Simulation summary

RPBE predicts that tetragonal Co2 Fe1(110) surface (P4/mmm) has an E_ads(H) from RPBE of -0.43 eV, an E_ads of CH3 (RPBE) of 0.70 eV and a difference in adsorption energy (H minus CH3) calculated with the RPBE functional of -1.13 eV.
RPBE gives monoclinic Pd3 Te4(100) surface (C2/m) an E_ads(H) from RPBE of 0.48 eV, an E_ads of CO (RPBE) of -0.01 eV and a difference in adsorption energy (H minus CO) calculated with the RPBE functional of 0.50 eV.
RPBE predicts that tetragonal Ta3 W4 (I4/mmm) (slab: large) has an E_ads(H) from RPBE of -0.86 eV, an E_ads of OH (RPBE) of -1.312 eV and a difference in adsorption energy (H minus OH) calculated with the RPBE functional of 0.45 eV.
RPBE gives orthorhombic ordered Mg0.75Zn0.25Se(010) surface (Pmn21) an E_ads(H) from RPBE of 1.85 eV.
RPBE predicts that tetragonal B1 C2 Sc2(110) surface (I4/mmm) has an E_ads(H) from RPBE of -0.42 eV.
RPBE gives hexagonal Ni2 Sn1(0001) surface (P63/mmc) (slab: large) an E_ads(H) from RPBE of -0.06 eV, an E_ads(S) from RPBE of -1.20 eV and a RPBE adsorption energy difference E_ads(H) − E_ads(S) of 1.14 eV.
RPBE gives rhombohedral Se4 Tb5(10-110) surface (R-3m) an E_ads(H) from RPBE of -0.67 eV, an E_ads(S) from RPBE of -4.14 eV and a RPBE adsorption energy difference E_ads(H) − E_ads(S) of 3.47 eV.
RPBE predicts that the (001) surface of RbNi3As2 (C2/m) (remark: relaxed again to a volume 9% larger than its try's) has an E_ads(H) from RPBE of 0.25 eV, an E_ads(S) from RPBE of -0.71 eV and a RPBE adsorption energy difference E_ads(H) − E_ads(S) of 0.96 eV.
RPBE gives monoclinic Co2 Ga5 Ti2 Zr2(100) surface (P2/m) an E_ads(H) from RPBE of -0.69 eV, an E_ads(N) from RPBE of -1.83 eV and a RPBE adsorption energy difference E_ads(H) − E_ads(N) of 1.14 eV.
RPBE predicts that the (001) surface of Dy4Ni3Ge (Pmm2) has an E_ads(H) from RPBE of -0.49 eV.
RPBE gives triclinic Pd13 Sn2 (P-1) an E_ads(H) from RPBE of -0.45 eV.
RPBE predicts that hexagonal Ga3 Ti5(11-22) surface (P63/mcm) has an E_ads(H) from RPBE of -1.089 eV.
RPBE predicts that monoclinic Ir5 Mn1(001) surface (P2/m) has an E_ads(H) from RPBE of -0.23 eV.
RPBE gives monoclinic Rh3 Sn1 Te5(001) surface (P2/m) an E_ads(H) from RPBE of -0.19 eV, an E_ads of CO (RPBE) of -0.905 eV and a difference in adsorption energy (H minus CO) calculated with the RPBE functional of 0.72 eV.
RPBE predicts that orthorhombic Hf4 N6 Y1(130) surface (Cmcm) has an E_ads(H) from RPBE of -0.35 eV.
RPBE predicts that orthorhombic Ce4 O4 Sn3(101) surface (Amm2) (remark: relaxed again into space group Cm) has an E_ads(H) from RPBE of -0.08 eV.
RPBE predicts that tetragonal Mn1 Pt4(121) surface (I4/m) has an E_ads(H) from RPBE of -0.40 eV, an E_ads(S) from RPBE of -1.315 eV and a RPBE adsorption energy difference E_ads(H) − E_ads(S) of 0.91 eV.
RPBE gives tetragonal Mg1 Nb3 Ru4 (I4/mmm) an E_ads(H) from RPBE of -0.72 eV, an E_ads(N) from RPBE of -1.50 eV and a RPBE adsorption energy difference E_ads(H) − E_ads(N) of 0.784 eV.
RPBE predicts that rhombohedral Ba3 Ir1 Mn2 O9(10-11) surface (R-3m) has an E_ads(H) from RPBE of -0.85 eV, an E_ads of CH3 (RPBE) of 0.52 eV and a difference in adsorption energy (H minus CH3) calculated with the RPBE functional of -1.37 eV.
RPBE predicts that orthorhombic Ga7 Li1 Sr2(011) surface (C222) (remark: relaxed again to a volume 8% larger than its try's) has an E_ads(H) from RPBE of -0.29 eV.
RPBE gives monoclinic Cu3 La1 Si2 (C2/m) an E_ads(H) from RPBE of -0.31 eV.
RPBE predicts that tetragonal Ce1 N1 P1 Ru1(001) surface (P4/nmm) has an E_ads(H) from RPBE of 0.06 eV.
RPBE predicts that tetragonal Cr1 Ge2 Ni9(113) surface (P4/mmm) has an E_ads(H) from RPBE of -0.70 eV, an E_ads(S) from RPBE of -2.076 eV and a RPBE adsorption energy difference E_ads(H) − E_ads(S) of 1.37 eV.
RPBE predicts that orthorhombic Ga1 Li4 Pd3(001) surface (Immm) has an E_ads(H) from RPBE of -0.35 eV, an E_ads(S) from RPBE of -2.691 eV and a RPBE adsorption energy difference E_ads(H) − E_ads(S) of 2.34 eV.